| Compound | Case | Functional | Remark | Result |
|---|---|---|---|---|
| a bilayer of GaSe-type Ga2SeTe (Se-Ga-Ga-Te from the bottom) on ZrSe2 in AbC AbbA stacking | sites lettered from the bottom, anions in capitals, strained to a common lattice | DFT (LDA) | not checked against measurements; rough, as the gap is nearly or fully closed | vertical separation between the closest atomic planes of neighboring layers 2.857 Å; electrostatic potential offset between vacuum plateaus (top minus bottom) 527.8 mV; rigid-layer shear mode frequency 18.8 cm^-1; interlayer breathing mode frequency in the rigid-layer approximation 30.9 cm^-1 |
| bilayer of SnSSe (S-Sn-Se from the bottom) on SnSSe (Se-Sn-S from the bottom) in AcB CaB stacking | stacking listed bottom to top, anions in uppercase | rev-vdW-DF2 | not checked against measurements; sensitive to the choice of valence shells | vertical separation between the closest atomic planes of neighboring layers 2.852 Å |
| bilayer of GaSe-type In2SSe (S-In-In-Se from the bottom) in AbbA BaaB stacking | stacking listed bottom to top, anions in uppercase | r2SCAN+rVV10 | - | vertical separation between the closest atomic planes of neighboring layers 3.109 Å; rigid-layer shear mode frequency 13.1 cm^-1; interlayer breathing mode frequency in the rigid-layer approximation 25.3 cm^-1 |
| ZrSe2 under ZrSSe (Se-Zr-S from the bottom), AbC AcB-stacked bilayer | stacking order: bottom → top, anions: uppercase, in-plane lattices: strained to match | rev-vdW-DF2 | not checked against measurements; sensitive to the choice of valence shells | vertical separation between the closest atomic planes of neighboring layers 3.060 Å |
| R-type WSi2N4 bilayer with AbBcBbA BcCaCcB stacking | anion sites in capitals, lowest plane first, at a biaxial strain of -2% | optB86b-vdW | not checked against measurements | vertical separation between the closest atomic planes of neighboring layers 2.993 Å; electrostatic potential offset between vacuum plateaus (top minus bottom) 111.3 mV; rigid-layer shear mode frequency 14.0 cm^-1; interlayer breathing mode frequency in the rigid-layer approximation 27.4 cm^-1; electrostatic potential offset Δφ of the upper layer relative to the lower (averaged over atomic positions) 108.6 mV |
| ZrS2 under ZrSSe (Se-Zr-S from the bottom), AbC AcB-stacked bilayer | stacking order: bottom → top, anions: uppercase, in-plane lattices: strained to match | r2SCAN+rVV10 | not checked against measurements | vertical separation between the closest atomic planes of neighboring layers 3.118 Å; electrostatic potential offset between vacuum plateaus (top minus bottom) 98.0 mV; rigid-layer shear mode frequency 16.0 cm^-1; interlayer breathing mode frequency in the rigid-layer approximation 36.6 cm^-1; 2D electron density lost by the bottom layer to the top layer -1.36 ×10¹² cm⁻² |
| parallel heterobilayer of MgBr2 on ZrSe2 with AbC AbC stacking | stacking order: bottom → top, anions: uppercase, in-plane lattices: strained to match | rev-vdW-DF2 | not checked against measurements; sensitive to the choice of valence shells | vertical separation between the closest atomic planes of neighboring layers 3.156 Å |